Q: What does r²SCAN give for TlPt2Se3 [No. 164] (T/K = 300)?
A: The upper cut-off frequency enclosing 50% of the integrated spectral thermal conductivity κ(ω) for 100 nm grains is 33 1/cm and the upper cut-off frequency enclosing 90% of the integrated spectral thermal conductivity κ(ω) for 100 nm grains is 173 1/cm.

Task: estimate the r²SCAN result for Al2CTe [No. 122] (T/K = 300).
Answer: upper cut-off frequency enclosing 50% of the integrated spectral thermal conductivity κ(ω) for 100 nm grains 85 1/cm and upper cut-off frequency enclosing 90% of the integrated spectral thermal conductivity κ(ω) for 100 nm grains 280 1/cm

Q: What does r²SCAN give for pyrite-type ZnSe2 (T/K = 300)?
A: The upper cut-off frequency enclosing 50% of the integrated spectral thermal conductivity κ(ω) for 100 nm grains is 51 1/cm and the upper cut-off frequency enclosing 90% of the integrated spectral thermal conductivity κ(ω) for 100 nm grains is 128 1/cm.

Q: What does r2SCAN+U give for WMoF6 [No. 148] (T/K = 300)?
A: The upper cut-off frequency enclosing 50% of the integrated spectral thermal conductivity κ(ω) for 100 nm grains is 59 1/cm and the upper cut-off frequency enclosing 90% of the integrated spectral thermal conductivity κ(ω) for 100 nm grains is 153 1/cm.